First-principles data

* Fr2WOCl5 (No. 107), F replacing O, 1 in 4: DFT (PBEsol) (remark: doubtful: the cell isn't fully relaxed) ΔE_sub 0.32 eV
* Ni2In3 (No. 164), Nb replacing Ni, 1 in 12: HSE06 hybrid DFT (remark: doubtful) ΔE_sub 2.21 eV
* GaAl4BN6 (No. 143), O replacing N (site 1 of 4), 1 in 18: GAM ΔE_sub -0.63 eV
* Y2CuZnAs2O2 (No. 115), Al replacing Zn, 1 in 4: DFT (PBEsol) ΔE_sub -0.75 eV
* SnGe11 (R3), Si substituting for Sn, 1 in 4: PET-MAD-S 1.6 (machine-learned potential) ΔE_sub -0.13 eV
* AcHBrI (No. 160), Se replacing Br, 1 in 7: PET-OMat-S+D3(BJ) (machine-learned potential) ΔE_sub 1.73 eV
* In3BiTe4 (No. 59), Pb replacing In (site 2 of 2), 1 in 12: DFT (PBEsol) ΔE_sub -0.09 eV
* IrSnSe (No. 14), P replacing Sn, 1 in 12: PET-OMAD-S (machine-learned potential) ΔE_sub 0.30 eV
* Ti5Nb3C2N6 (No. 6), Sb replacing Nb (next to 1 C and 5 N), 1 in 6: r²SCAN+SOC (remark: doubtful: it includes the strain energy of another functional's geometry) ΔE_sub 6.65 eV
* Tl2ReBr6 (C2/m), Se substituting for Br (site 1 of 2), 1 in 24: r²SCAN+rVV10 (remark: not the ground state) ΔE_sub 1.54 eV
* NaBa3Nb2O9 (No. 164), N replacing O (next to 2 Nb), 1 in 18: DFT (PBEsol) ΔE_sub 4.65 eV
* Nb3Al2C (No. 213), Se replacing C, 1 in 4: PET-MAD-S 1.6 (machine-learned potential) ΔE_sub 1.44 eV
* MgGa2Te4 (I-4), Bi substituting for Mg, 1 in 5: PET-OMat-S (machine-learned potential) ΔE_sub 2.18 eV
* ScZnIn (P31m), Ag substituting for Zn (next to 3 In and 6 Sc), 1 in 9: HSE06 hybrid DFT ΔE_sub 0.03 eV
* Ga4Al4N7P (No. 6), Ge replacing Al (site 1 of 4), 1 in 8: DFT (PBEsol) ΔE_sub 3.04 eV
* ordered In0.375Ga0.625Sb (No. 156), Pb replacing Ga (site 1 of 5), 1 in 15: HSE06 hybrid DFT (remark: doubtful: the k-mesh, or the interpolation on it, may be too coarse) ΔE_sub 1.11 eV
* Cu5Si (Cm), Zn substituting for Si, 1 in 6: PET-MAD-S 1.6 (machine-learned potential) ΔE_sub -0.14 eV
* Y8As4P3S (No. 166), Se replacing P, 1 in 6: MACE-MPA-0 (machine-learned potential) ΔE_sub -0.67 eV
* Ti3AlC (No. 166), Se replacing C, 1 in 7: HSE06 hybrid DFT (remark: doubtful: it includes the strain energy of another functional's geometry) ΔE_sub 3.27 eV
* TiAl3-type Pd3In (I4/mmm), Li substituting for In, 1 in 8: r²SCAN+SOC (remark: doubtful) ΔE_sub 1.28 eV
* cubic CaSiO3 perovskite, Sn replacing Si, 1 in 8: DFT (PBEsol) ΔE_sub 4.88 eV
* ScHfPd6 (P63/mmc), Y substituting for Sc, 1 in 4: HSE06 hybrid DFT (remark: doubtful: it includes the strain energy of another functional's geometry) ΔE_sub 0.02 eV
* Hf2ZrTiN4 (P4/mmm), O substituting for N (next to 4 Hf and 2 Zr), 1 in 16: r2SCAN meta-GGA ΔE_sub -1.02 eV
* magnetite (Fe3O4), Zr replacing Fe (4-fold site), 1 in 12: r2SCAN meta-GGA (remark: doubtful) ΔE_sub -5.05 eV
* TiSnTaSe6 (No. 156), Al replacing Sn, 1 in 4: r2SCAN meta-GGA (remark: doubtful: it includes the strain energy of another functional's geometry) ΔE_sub -1.16 eV
* La3CuSiS7 (No. 173), Te replacing S (site 2 of 3), 1 in 14: HSE06 hybrid DFT (remark: doubtful: it includes the strain energy of another functional's geometry) ΔE_sub 1.49 eV
* Sc4Cu2GaAl (No. 166), Si replacing Al, 1 in 4: BEEF-vdW (remark: doubtful: it includes the strain energy of another functional's geometry) ΔE_sub -0.68 eV
* Cd3HgZn2S6 (P3m1), N substituting for S (site 5 of 6), 1 in 18: DFT (PBEsol) ΔE_sub 3.56 eV
* In5AlAs2Sb4 (No. 1), P replacing Sb (site 2 of 4), 1 in 12: r2SCAN meta-GGA ΔE_sub -0.24 eV
* Zr5AlC2 (No. 187), Pb replacing Al, 1 in 4: r2SCAN meta-GGA ΔE_sub -0.45 eV
* CsZn4P3 (No. 123), Ge replacing P (8-fold site), 1 in 12: PET-OMat-S (machine-learned potential) ΔE_sub 1.05 eV
* Cd3STe2 (No. 1), I replacing Te (site 1 of 4), 1 in 8: HSE06 hybrid DFT (remark: doubtful: it includes the strain energy of another functional's geometry) ΔE_sub 0.83 eV